DFT results

| Crystal | Space group | Case | Method | Result | experimental value |
|---|---|---|---|---|---|
| MgCdSn2O6 | R3 | - | SevenNet-0+D3(BJ) (machine-learned potential) | lowest Γ-point phonon frequency excluding acoustic modes (imaginary reported as negative) 114.9 cm⁻¹ | - |
| ordered GaP0.6As0.2Sb0.2 | Cm, No. 8 | - | PET-OMAD-S (machine-learned potential) | lowest Γ-point phonon frequency excluding acoustic modes (imaginary reported as negative) 39.14 cm⁻¹ | - |
| KNbO3 | Amm2, No. 38 | +1.5% shear, axes [100] and [010] | PBEsol | lowest Γ-point phonon frequency excluding acoustic modes (imaginary reported as negative) -47.94 cm⁻¹; mean high-frequency relative permittivity 5.581; mean long-wavelength refractive index 2.362 | unstrained KNbO3 (Amm2): electronic permittivity = 4.69, refractive index = 2.33 (at 633 nm) |
| ordered Hf0.2Zr0.8N | C2/m, No. 12 | - | SevenNet-l3i5 (machine-learned potential) | lowest Γ-point phonon frequency excluding acoustic modes (imaginary reported as negative) 108.9 cm⁻¹ | - |
| ordered Ba0.75Ca0.25Cl2 | Pm-3m, No. 221 | - | PET-MAD-S 1.6+D3(BJ) (machine-learned potential) | lowest Γ-point phonon frequency excluding acoustic modes (imaginary reported as negative) 26.66 cm⁻¹ | - |
| ordered Zr0.5Ti0.5S2 | P-3m1, No. 164 | - | optB88-vdW | lowest Γ-point phonon frequency excluding acoustic modes (imaginary reported as negative) -60.48 cm⁻¹ | - |
| CsCl-type RbBr | - | ε = +2.25% along [110], all other strain components zero | SevenNet-l3i5+D3(BJ) (machine-learned potential) | lowest Γ-point phonon frequency excluding acoustic modes (imaginary reported as negative) 64.11 cm⁻¹ | - |
| ordered Mg0.5Zn0.5O | R-3m, No. 166 | biaxial ε_∥ = -2.4%, (0001) plane | PBEsol | lowest Γ-point phonon frequency excluding acoustic modes (imaginary reported as negative) 172.7 cm⁻¹; mean high-frequency relative permittivity 3.957; mean long-wavelength refractive index 1.989; birefringence (n_e − n_o) 0.007 | - |
| Nb3Si | Pm-3m | - | PBE | lowest Γ-point phonon frequency excluding acoustic modes (imaginary reported as negative) 201.1 cm⁻¹ | - |
| Co4NiSi10 | R-3m | - | PET-OMat-S (machine-learned potential) | lowest Γ-point phonon frequency excluding acoustic modes (imaginary reported as negative) 71.98 cm⁻¹ | - |
| ZnGePSb | Pmm2 | - | PET-MAD-S 1.6 (machine-learned potential) | lowest Γ-point phonon frequency excluding acoustic modes (imaginary reported as negative) 74.42 cm⁻¹ | - |
| hcp Au | - | - | PBE+D3 | lowest Γ-point phonon frequency excluding acoustic modes (imaginary reported as negative) 33.56 cm⁻¹ | - |